First-principles data

rVV10 gives Ga3AlPN3 in Pm, no. 6 (remark: doubtful: it includes the strain energy of another functional's geometry) an energy of mixing from Ga3AlN4 and Ga3AlP4 in the Pmm2 structure of 157.1 meV/atom.